When Pt<sub>2</sub>Ga<sub>3</sub> (P-3m1) (structure optimized with r2SCAN) is calculated with PBEsol + Boltzmann transport with a constant mean free path (remark: not checked against measurements), the three-axis average of the transverse orbital MR at a field-mean free path product of 100 T nm is 1.5 %, the three-axis average of the transverse orbital MR at a field-mean free path product of 1000 T nm is 34 %, the three-axis-averaged longitudinal orbital magnetoresistance at Bλ = 100 T·nm is 0.81 % and the three-axis-averaged longitudinal orbital magnetoresistance at Bλ = 1000 T·nm is 16 %.

We ran r2SCAN with HSE06 band edges on W on Cu's site in Cu2O (Pn-3m) (remark: a charge may not be stable) and found that its zero-phonon line for hole capture in charge state 0 is 1.21 eV, its d<sub>FC</sub> (hole capture, initial charge state 0) is 0.22 eV, its average phonon energy for hole capture in charge state 0 is 20 meV, its classical barrier ΔE<sub>b</sub> for non-radiative hole capture in the 0 charge state is 1.10 eV and its FWHM at 300 K of the luminescence from hole capture by a centre of charge 0 is 0.26 eV.

When Mg<sub>Ni</sub> in B2 nickel monoaluminide (Pm-3m) is calculated with RPBE (remark: not checked against measurements), the V<sub>rel</sub> is 9.9 Å^3, the slope of the defect formation energy versus biaxial strain in the (001) plane (tensile positive) is -63 meV/% and the slope of defect formation energy vs. axial tensile strain, uniaxial stress in the [100] direction is -19 meV/%.

When a Pca2_1 Hf<sub>0.5</sub>Zr<sub>0.5</sub>O<sub>2</sub> (111) slab in vacuum (5 cation layers) (polarization along c, Hf and Zr on alternating planes, (1×2) surface cell of 91 Å² with 1 OH⁻ bound to the positive side and 1 H⁺ to the negative side) is calculated with r2SCAN+rVV10 (remark: not checked against measurements; sensitive to the arrangement of H; the k-mesh can miss a band edge), the electron affinity from the bulk CBM at the positive polar surface is 2.08 eV and the χ (bulk CBM, P⁻ surface) is 2.79 eV.

When the band of the O-H stretch of OH bonded to Si (one mode per cell) at the reacting site after the step O-HfCl3* + H2O → O-HfCl2(OH)* + HCl (earlier: HfCl4 binds at O-H and loses Cl as HCl) on α-cristobalite SiO2(101) with 4.9 single silanols per nm² (1.6 nm² cell) is calculated with GGA-PBEsol (remark: not checked against measurements; the product may have lower forms; rough, from few k-points), the IR intensity per cell summed over both in-plane directions is 200 km/mol.

We ran r2SCAN+rVV10 on the antipolar Pbca phase of ZrO<sub>2</sub> with 6.25% of the cations replaced by La, another 3.12% by Ti and 1.56% of the O atoms removed for charge compensation (fully relaxed, single Zr<sub>29</sub>La<sub>2</sub>TiO<sub>63</sub> SQS) and found that its volume per cation site is 34.13 Å^3.

When one nitrogen atom on defect-free free-standing hexagonal bilayer SiO<sub>2</sub> (at a site where it displaces an atom of the sheet) is calculated with r2SCAN+rVV10 (remark: bonds of the sheet break open), the distance to the membrane center plane is 2.25 Å, the off-center distance from the middle of the defect, parallel to the surface is 2.78 Å, the shortest distance between the guest N and the O atoms of the sheet is 1.33 Å and the shortest distance between the guest N and the Si atoms of the sheet is 1.74 Å.

When gaseous IrMeCl3 (name: trichloro(methyl)iridium) is calculated with ωB97M-V//ωB97X-D3(BJ), the Ir 5d character of the vertically ionized orbital is 58 %, the Cl 3p character of the vertically ionized orbital is 39 % and the r<sub>rms</sub> of the orbital vacated on vertical ionisation is 1.8 Å.

We ran RPBE//rev-vdW-DF2 on Al(N(CH3)2)2Cp adsorbed on Al-terminated RuAl(100) (remark: the same calculation in rev-vdW-DF2 missed its lab check) and found that its formation energy relative to gas-phase Al(N(CH<sub>3</sub>)<sub>2</sub>)2Cp is -1.06 eV and its formation energy ΔE<sub>f</sub> with respect to solid aluminum and gaseous CH<sub>4</sub>, NH<sub>3</sub> and H<sub>2</sub> is 9.91 eV.

We ran RPBE//rev-vdW-DF2 on cleavage of chlorine from surface-bound SiCl<sub>2</sub>F, with SiClF and Cl both staying adsorbed, on NbSi<sub>2</sub>(10-12) terminated by silicon and found that its E<sub>TS</sub> − E<sub>IS</sub>, with the adsorbed reactant as initial state is 0.20 eV.

We ran r2SCAN+rVV10 on a pseudomorphic W film on Pt(100) (2 monolayers) and found that its work function Φ is 4.87 eV, its shortest interfacial bond length to substrate Pt is 2.68 Å, its net atomic charge from Bader analysis, per first-layer atom is 0.64 e, its abs(μ<sub>spin</sub>) per atom (Hirshfeld, top layer) is 0.00 μB and its ε<sub>d</sub> − E<sub>F</sub> (top layer) is 0.05 eV.

We ran r2SCAN-D4/SMD//B3LYP-D4 with 12 explicit outer waters on the exchange equilibrium [SnF<sub>3</sub>(OH)<sub>3</sub>]^2- + HF <=> [SnF<sub>4</sub>(OH)<sub>2</sub>]^2- + H<sub>2</sub>O in aqueous medium (remark: not checked against measurements, and ωB97M-V/SMD's mean absolute error on binding constants is 1.8 log units) and found that its logarithm of the equilibrium constant (log_10 K) at 25 °C is 4.6.

We ran RPBE on hafnia (HfO<sub>2</sub>) (P2<sub>1</sub>/c) (baddeleyite structure, a < b < c, β = 100°, (011)[100] shear, all other stress components relaxed) (remark: the same calculation in r2SCAN missed its lab check; the functionals may not fail in the same way) and found that its theoretical shear strength at the first true-stress peak is 6.40 GPa.

We ran rev-vdW-DF2 on a substitutional Ru impurity at a lattice site 3.6 Å beneath the (100) surface of Cu (remark: this method missed its lab check on pure metals) and found that its substitutional formation energy E<sub>form</sub> (Ru supplied by solid ruthenium, Cu removed to solid copper) is 1.01 eV and its seg. energy (ref. like site at depth 5.4 Å, negative favors this site) is 0.04 eV.

When the gas-phase dissociative ionization e⁻ + Ru(acac)(cod) → Ru(acac) + cod⁺ + 2 e⁻ (acac: acetylacetonato, cod: 1,5-cyclooctadiene) is calculated with ωB97M-V//ωB97X-D3(BJ) (remark: not checked against measurements; a ground state's spin is unsure), the thermochemical threshold E<sub>th</sub>(0 K) is 12.22 eV.

We ran LAK ΔSCF on r2SCAN geometries on a Ga atom (neighbours O at 1.86, 1.86, 1.87 and 1.98 Å; H at 1.81 Å; nearest metal In at 2.97 Å; 1.81 Å from the defect) at interstitial H (charge -1; as H on metal; nearest metals Ga at 1.8 Å, In at 1.9 Å, In at 2.7 Å, Ga at 2.9 Å and Ga at 3.4 Å) in a-InGaO (In:Ga = 1:2) (remark: not checked against measurements; a learned potential made the glass; usually not the lowest form at this charge; without the cell's charged background, about 0.2 eV higher per unit of positive charge) and found that its Ga 2p BE shift vs. mean Ga BE of the defect-free film is -0.65 eV.

We ran optB86b-vdW on r2SCAN geometries on Ru migration by the vacancy mechanism in Ta2C (P-3m1) (on Ta's site, paired with a vacancy of Ta) (remark: not checked against measurements; a structure wasn't relaxed in its final electronic state) and found that its binding energy of the solute–vacancy pair (positive values mean binding) is 0.38 eV.

We ran HSE on As<sub>Si</sub>–O<sub>i</sub> in 4H-silicon carbide (P6<sub>3</sub>mc) (lowest-energy configuration for each charge state) (remark: not checked against measurements) and found that its ΔE^f (q = -1, E<sub>F</sub> = E<sub>v</sub>, hydrostatic, ΔV/V<sub>0</sub> = -1.5%) is 253 meV, its ΔE^f (q = -1, E<sub>F</sub> = E<sub>v</sub>, hydrostatic, ΔV/V<sub>0</sub> = +1.5%) is -246 meV, its E<sub>form</sub>(ε<sub>biax</sub> = -2%) − E<sub>form</sub>(ε<sub>biax</sub> = 0), (001) plane, q = -1, E<sub>F</sub> = E<sub>V</sub> is 462 meV, its E<sub>form</sub>(ε<sub>biax</sub> = +2%) − E<sub>form</sub>(ε<sub>biax</sub> = 0), (001) plane, q = -1, E<sub>F</sub> = E<sub>V</sub> is -657 meV, its change in defect formation energy at -1% strain under uniaxial stress along [100] for charge state -1, most favorable orientation, Fermi level at the VBM is 32 meV and its change in defect formation energy at +1% strain under uniaxial stress along [100] for charge state -1, most favorable orientation, Fermi level at the VBM is -150 meV.

When Fe<sub>i</sub> in w-aluminum nitride (q = +1, 3 unpaired e⁻, directional avg., excl. free-carrier scattering) is calculated with PBEsol (partly with r2SCAN force constants) + T-matrix and Boltzmann transport (remark: the same calculation in r2SCAN missed its lab check on dopants that give free carriers; the defect's scattering is probably a little low; leaves out scattering by the defect's spin or reorientation), the phononic thermal conductivity at 300 K with 1 × 10¹⁷ defects per cubic centimeter is 312 W/(m K), the phonon thermal conductivity at 300 K and a defect density of 1 × 10¹⁸ cm⁻³ is 304 W/(m K), the k<sub>L</sub> (300 K, defect conc. 1e19 cm⁻³) is 254 W/(m K), the phonon thermal conductivity at 300 K and a defect density of 1 × 10²⁰ cm⁻³ is 130 W/(m K) and the phononic thermal conductivity at 300 K with 1 × 10²¹ defects per cubic centimetre is 42.5 W/(m K).

When the Ni–Ge pair (neutral atoms, isolated) (ΔE = E<sub>pair</sub> − ΣE_atom, lowest electronic state identified) is calculated with scalar-relativistic LDA (remark: not checked against measurements), the potential energy of interaction with the atoms 1.2 Å apart is 31.18 eV, the potential energy of interaction with the atoms 1.3 Å apart is 17.12 eV, the potential energy of interaction with the atoms 1.4 Å apart is 8.367 eV, the potential energy of interaction with the atoms 1.5 Å apart is 2.911 eV, the potential energy of interaction with the atoms 1.6 Å apart is -0.469 eV and the potential energy of interaction with the atoms 1.8 Å apart is -3.690 eV.

We ran rev-vdW-DF2 on the reaction HCN* → CH* + N* on Co(0001) and found that its length of the breaking C-N bond in the transition state is 1.89 Å, its rigid-slab imaginary frequency at the first-order saddle point, given as a positive number is 500 1/cm, its net QTAIM charge on the adsorbate in the transition state is -1.10 e and its E<sub>ZPE</sub>(TS) − E<sub>ZPE</sub>(IS) is -0.05 eV.

We ran PBE0-D3(BJ) on the gas-phase reaction AlH2(NEtMe) → AlH + HNEtMe and found that its imaginary frequency of the transition state (absolute value) is 1378 1/cm, its Al-H distance of the breaking bond at the TS is 1.694 Å, its Al-N distance of the breaking bond at the TS is 1.914 Å and its N-H distance of the forming bond at the TS is 1.499 Å.

We ran r²SCAN on N on O's site next to a vacancy of Y in cubic Y2O3 (Ia-3) (in its lowest form at each charge) (remark: not checked against measurements) and found that its defect relaxation volume in charge state +1 at E<sub>F</sub> = E<sub>VBM</sub> is -0.3 Å^3 and its ΔV<sub>rel</sub> (q = +1, E<sub>F</sub> = E<sub>C</sub>) is 4.1 Å^3.

When the reaction Mg* + CH3CN(g) → Mg(CH3CN)* at a top Mg atom (originally bonded to 5 Cl) on MgCl2(10-14) (1.56 nm² cell) is calculated with HSE06-D3(BJ)//r2SCAN+rVV10 (remark: not checked against measurements), the reaction energy of ligand uptake is -0.90 eV.

When an O atom (bonded to 3 In and 1 Ga at 1.98 to 2.32 Å) in a-InGaO (In:Ga = 1:1) (quenched sample no. 1, free of defects) is calculated with r2SCAN with semicore states (remark: such values missed their lab check; a learned potential made the glass), the electric quadrupole coupling constant C_Q of the O-17 nucleus is 2.43 MHz.

When wurtzite GaN with Mg on 4.17% of the cation sites and Hf on 4.17% of the cation sites (stress-free, one quasi-random Ga44Mg2Hf2N48 cell) is calculated with r²SCAN (remark: the same calculation in r2SCAN+rVV10 missed its lab check), the ε<sub>∞</sub> perpendicular to c is 5.42 and the out-of-plane optical dielectric constant (parallel to c) is 5.59.

When the Tc–Sn pair (neutral atoms, isolated) (ΔE = E<sub>pair</sub> − ΣE_atom, lowest electronic state identified) is calculated with scalar-relativistic PBE0 (remark: not checked against measurements), the potential energy of interaction with the atoms 0.8 Å apart is 598.3 eV, the potential energy of interaction with the atoms 0.9 Å apart is 369.8 eV, the potential energy of interaction with the atoms 1 Å apart is 238.2 eV, the potential energy of interaction with the atoms 1.1 Å apart is 156.6 eV, the potential energy of interaction with the atoms 1.2 Å apart is 103.5 eV and the potential energy of interaction with the atoms 1.3 Å apart is 68.41 eV.

We ran LAK on r2SCAN geometries on an In atom (bonded to 5 O at 2.07 to 2.30 Å) in low-density a-InGaZnO<sub>4</sub> (ρ = 4.75 g/cm³) (quenched sample no. 5, free of defects) (remark: such values missed their lab check, which had only other elements; a learned potential made the glass) and found that its ¹¹⁵In quadrupolar coupling constant C_Q is -206 MHz.

We ran HSE on Ti on an inner site of S in free-standing monolayer TiS3 (remark: depends on the cell's size; the same atoms are lower as another defect; not checked against measurements) and found that its formation energy when neutral (from hcp Ti and α-S) is 1.67 eV, its E<sub>f</sub> (q = 0, Ti-rich) is 0.17 eV and its E<sub>f</sub> (q = 0, S-rich) is 6.15 eV.

When rhombohedrally stacked 3L-InSe in the AbbA BccB CaaC configuration (stacking read from the bottom up, capitals denote anions, electrostatically doped in a symmetric double-gate geometry, carrier temperature 300 K, ions clamped) is calculated with rev-vdW-DF2 with spin-orbit coupling (remark: not checked against measurements), the fraction of the added charge held by layer 1 from the bottom with the stack doped to 0.3×10¹³ holes per cm² is 0.27, the fraction of the added charge held by layer 2 from the bottom with the stack doped to 0.3×10¹³ holes per cm² is 0.47, the fraction of the added charge held by layer 3 from the bottom with the stack doped to 0.3×10¹³ holes per cm² is 0.27, the carrier fraction in layer 1 (counted from the bottom) at 0.3×10¹³ cm⁻² electron doping is 0.30, the carrier fraction in layer 2 (counted from the bottom) at 0.3×10¹³ cm⁻² electron doping is 0.36 and the carrier fraction in layer 3 (counted from the bottom) at 0.3×10¹³ cm⁻² electron doping is 0.34.

When gaseous Mo(acac)2⁻ (rearranged, anion of: bis(acetylacetonato)molybdenum) is calculated with ωB97M-V//ωB97X-D3(BJ) (remark: a ground state's spin is unsure), the ground-state 2S + 1 value is 4.

When the transition state of the gas-phase protolysis Ir(MeCp)(chd) + CH3OH → Ir(CH3O)(chd) + MeCpH (singlet path; MeCpH: 1-methylcyclopentadiene, chd: 1,3-cyclohexadiene) is calculated with ωB97X-D3(BJ), the interatomic distance R(Ir-C) of the cleaving bond is 2.31 Å, the Mayer bond order of the breaking Ir–C bond is 0.93, the interatomic distance R(H-O) of the cleaving bond is 1.21 Å, the Mayer bond order of the breaking H–O bond is 0.42, the length of the forming Ir–O bond is 2.04 Å and the Mayer bond order of the incipient Ir···O bond is 0.47.